DFT results

| crystal | space group | case | method | remark | result |
|---|---|---|---|---|---|
| bare Pt(111) | - | one impact of a neutral 14.3 eV Xe atom, incident at 45° from the normal, on a line that passes 1.61 Å from Pt at the top and 1.20 Å from Pt at the top, slab at 0 K | r2SCAN molecular dynamics | not checked against measurements; one trajectory, not a mean | number of the slab's bonds left broken 0.00 |
| OH-terminated amorphous SiO2 (4.1 OH nm⁻²) | - | reaction [C2H3O2]* + HfCpCl3 → Cl* + [C2H3O2]Hf(C5H5)Cl2 (HfCpCl3 = trichloro(cyclopentadienyl)hafnium) at a full inhibitor layer of acetic acid (bound by AcOH + OH* → C2H3O2* + H2O; 3.4 per nm²), less one molecule per cell,, simulation cell cross-section 1.45 nm² | ωB97M-V//r2SCAN+rVV10 | not checked against measurements; one patch of a glass that a learned potential made; the slab has a lower form | reaction energy (from the separated reactants to the adsorbed products) -0.80 eV; reaction energy (from the separated reactants to the separated products) 0.28 eV |
| platinum cluster (n = 6) on a bare GaN(10-10) substrate | - | no reaction with the surface | HSE06+D3(BJ)//r2SCAN+rVV10 | the same calculation in r2SCAN+rVV10 missed its lab check; a larger cell may hold a lower, longer shape | energy of the heaped or upright form less the flat-lying form -0.23 eV |
| hexagonal La2O3 | No. 164 | pair made of nitrogen incorporated on the oxygen sublattice and a vacant lanthanum site (N_O–Va_La), charge +1, spin 1/2, on the O site with 4 La at a mean 2.39 Å, about C1 symmetry, nucleus: La with 7 O at 2.35 to 2.68 Å and 1 N at 3.24 Å, 3.24 Å from the atom with the most spin | hybrid DFT (HSE06) | the isotropic part lacks core polarization | isotropic ¹³⁹La hyperfine coupling a -1.78 MHz; axial ¹³⁹La hyperfine coupling b (A∥ = a + 2b) 1.12 MHz |
| gas-phase reaction BH2(nPr) → BH + C3H8 | - | - | transition-state theory on ωB97M(2)//PBE0-D3(BJ) | not checked against measurements | log10 of the high-pressure rate constant in s⁻¹ (200 °C) -30.7; log10 of the high-pressure rate constant in s⁻¹ (300 °C) -23.0; log10 of the high-pressure rate constant in s⁻¹ (400 °C) -17.6 |
| Si3N4 | - | recoiling Si atom, β-Si3N4 structure, bonded to 4 N, 182-atom cell at 0 K, kicked along [-0.9 -0.1 1 -0.09], 56° from pointing at a bonded neighbour, on a line that passes 1.3 Å from the N atom 3.0 Å ahead | r2SCAN molecular dynamics | not checked against measurements; the damage is inferred, as a replacement chain ran right across the periodic cell; from the kinematics of one head-on collision with a free atom | minimum H ion energy to give the threshold recoil (for any lasting damage) 579 eV; minimum He ion energy to give the threshold recoil (for any lasting damage) 177 eV; minimum B ion energy to give the threshold recoil (for any lasting damage) 96.5 eV; minimum F ion energy to give the threshold recoil (for any lasting damage) 80.5 eV; minimum Ar ion energy to give the threshold recoil (for any lasting damage) 79.9 eV; minimum As ion energy to give the threshold recoil (for any lasting damage) 97.7 eV |
| Sb/1H-WSe2 monolayer with one upper-face Se monovacancy (one Sb atom, no substrate) | - | - | RPBE on r2SCAN+rVV10 geometries | the same calculation in r2SCAN+rVV10 missed its lab check | binding energy (at its deepest site, against the free atom, positive if bound) 2.35 eV; energy relative to the free atom (at the transition state for passing through) 3.95 eV; energy relative to an adatom on the pristine sheet (at its deepest site) -2.43 eV; energy relative to an adatom on the pristine sheet (at the transition state for passing through) 3.87 eV |
| Cu | Fm-3m | in shear on (001) along [100], other stresses relaxed | DFT (r2SCAN) | - | stiffness of the softest long-wavelength acoustic wave (at 10.5% shear strain) 3.6 GPa |
| SiCl3OCH(CH3)2 adsorbed on Si/Ti-terminated C54-TiSi2(131) (axes a < b < c) | - | - | rev-vdW-DF2 | this method missed its lab check | adsorption energy (negative if bound) -1.19 eV; formation energy (against CH4(g), H2O(g), SiH4(g), HCl(g) and H2(g)) -2.46 eV |
| isolated Fe⁰–Os⁰ atom pair | - | lowest electronic state found, relative to the separated-atom limit | scalar-relativistic r2SCAN | not checked against measurements | interaction energy (0.3 Å apart) 10788.9 eV; interaction energy (0.35 Å apart) 7139.8 eV; interaction energy (0.4 Å apart) 4824.6 eV; interaction energy (0.45 Å apart) 3365.0 eV; interaction energy (0.5 Å apart) 2413.3 eV; interaction energy (0.6 Å apart) 1299.9 eV |
| HexSH adsorbed on Si(100)-(2×1), with one OH and one H on each dimer, and every OH on the same side of the row | - | molecular adsorption, coverage 0.85 nm⁻² | r2SCAN+rVV10 | - | deformation energy of the surface 0.07 eV; deformation energy of the adsorbate 0.03 eV; interaction energy of the deformed adsorbate and surface -0.82 eV; nonlocal dispersion term of the adsorption energy -0.37 eV |
| SnCl4⁻ + NH3⁺ ion-pair channel of gas-phase SnCl4(NH3) under electron impact | - | - | ωB97M-V//ωB97X-D3(BJ) | not checked against measurements | thermochemical threshold energy at 0 K 8.30 eV |
| monoclinic (P21/c) Hf0.5Zr0.5O2 with Ti on 6.25% of the cation sites | - | clamped to the polar phase's (001) plane at -3% biaxial strain, in its own lowest orientation, one quasi-random Hf15Zr15Ti2O64 cell | HSE06 on r2SCAN+rVV10 geometries | not checked against measurements | calculated band gap (counting any defect levels) 4.82 eV |
| regular Si-N bond near the interface of nitrided SiO2 on Si(001) | - | 1.5 Å into the amorphous SiO2 from interface 1, total charge 0, reaction: Si-N + HF → Si-F + H-N | HISS | one path at one site in one model; may include a change elsewhere in the stack; not checked against measurements | reaction energy (final less initial state) -0.79 eV |
| the Σ83 (735)[11-2] symmetric tilt grain boundary in rock-salt TaC | - | - | PBEsol+SOC + Landauer transport | the same calculation in r2SCAN missed its lab check on pure metals' clean boundaries | specific resistance 1.40 fΩ m²; mean electron reflection probability 60.9 %; Landauer conductance per area 0.4341 ×10¹⁵ S/m² |
| the aqueous cleavage of the Si-Si bond of Si(SiH3)F2-SiH3 (a cluster model of silicon) by two HF | - | 3 further explicit waters, etchant at 1 mol/L, its parts already together, an alternative to the lowest path found, associative path | ωB97M-V/C-PCM//B3LYP-D4 | this method missed its lab check; the vibrations don't confirm a saddle | Gibbs energy barrier at 25 °C (largest rise from the reactants or any minimum reached first) 106.8 kJ/mol |